DFT results

PBEsol run on Sc2BN3 (C2/m) (remark: doubtful: it includes the strain energy of another functional's geometry) finished: E_f = -1.00 eV atom⁻¹
PBE+D3(BJ) run on KF (Fm-3m), +2% uniaxial strain along [001], other dimensions held finished: effective mass of electrons = 0.55 m0
r2SCAN+rVV10 run on HfTe2 (P-3m1) (remark: without LO-TO splitting) finished: highest optical phonon frequency at Γ = 181 cm-1
r2SCAN+rVV10 run on alpha2-GaTi3, +0.75% uniaxial strain along [11-20] finished: energy difference ΔE with respect to the unstrained lattice = 0.335 meV atom⁻¹, stress along the uniaxial loading direction (positive for tension) = 0.963 GPa